Calculated properties

crystal, space group, system, theory, remark, result
Sn5Pb3Si2, "Imm2, #44", (010) plane strained biaxially by -3%, MVS, -, N(E) within ~0.2 eV of EF 0.091 states/eV per atom
Sr2WTiO6, "C2/m, #12", "under uniaxial strain of -2.4% in the [100] direction, other dimensions fixed", HISS, -, "N(E) within ~0.2 eV of EF 0.237 states/eV per atom; E(ε) − E(0) 7.353 meV per atom; uniaxial stress (+ tensile, − compressive) -8.580 GPa"
YTiPt6, "P4/mmm, #123", +1.12% [110]/[001] shear strain, HSE06, -, N(E) within ~0.2 eV of EF 0.337 states/eV per atom; E(ε) − E(0) 0.721 meV per atom; σ_shear 1.295 GPa
MnAlB, C2/m, "+3.6% biaxial strain in the (001) plane, other dimensions held", AM05, -, N(E) within ~0.2 eV of EF 0.303 states/eV per atom
PtCu3, "Pm-3m, #221", (110) plane strained biaxially by +2%, TM, -, N(E) within ~0.2 eV of EF 0.462 states/eV per atom
Co2Pt2Ni3, "Cm, #8", -, r2SCAN+rVV10, -, N(E) within ~0.2 eV of EF 0.870 states/eV per atom; spin polarization ratio near the Fermi energy -67.86 %; max. atomic spin moment ms 2.113 Bohr magnetons
LaZrPd2Ge2, P-3m1, -, r2SCAN, -, N(E) within ~0.2 eV of EF 0.452 states/eV per atom
La5InSe4, "I4/m, #87", -1% [110] uniaxial strain, r2SCAN, -, "N(E) within ~0.2 eV of EF 0.445 states/eV per atom; E(ε) − E(0) 0.809 meV per atom; uniaxial stress (+ tensile, − compressive) -0.831 GPa"
MnCoSe2, "P-4m2, #115", -, r2SCAN-L, doubtful, N(E) within ~0.2 eV of EF 0.661 states/eV per atom; average Fermi velocity 2.011 10⁵ m/s; spin polarization ratio near the Fermi energy 72.37 %; max. atomic spin moment ms 3.393 Bohr magnetons
Sc2NiAg, "P4/mmm, #123", -, vdW-DF-cx, -, N(E) within ~0.2 eV of EF 0.733 states/eV per atom; average Fermi velocity 4.834 10⁵ m/s
U2SbN2, P-3m1, -, OFR2, -, N(E) within ~0.2 eV of EF 0.865 states/eV per atom; spin polarization ratio near the Fermi energy 90.62 %; max. atomic spin moment ms 1.508 Bohr magnetons
Sc3Au2Ga, "P4/mmm, #123", -, PBEsol, -, N(E) within ~0.2 eV of EF 0.675 states/eV per atom; shear modulus (VRH average) 41.23 GPa; Hill-averaged Young's modulus 109.4 GPa; C11 138.2 GPa; C12 86.56 GPa; C13 90.34 GPa
RhZn7, Fm-3m, -, HSE06, doubtful, N(E) within ~0.2 eV of EF 0.282 states/eV per atom
YS, "P6_3/mmc, #194", initialized in the wurtzite phase, PBEsol, -, N(E) within ~0.2 eV of EF 0.725 states/eV per atom; average Fermi velocity 4.550 10⁵ m/s; ΔE relative to the B1 phase 282.1 meV per atom
NbWMoSe6, "Cm, #8", (010) plane strained biaxially by -1%, r2SCAN+D3(BJ), -, N(E) within ~0.2 eV of EF 0.393 states/eV per atom; E(ε) − E(0) 1.618 meV per atom; avg. in-plane stress (+ = tension) -1.274 GPa
SnGe, "P6_3mc, #186", -, MS2, -, N(E) within ~0.2 eV of EF 0.024 states/eV per atom